orthorhombic TiTa2W2C5 (#44) by PET-OMat-S (machine-learned potential) => formation energy per atom -0.4 eV atom⁻¹
Ge3Si5 (P3m1) by r²SCAN => formation energy per atom 0.0 eV atom⁻¹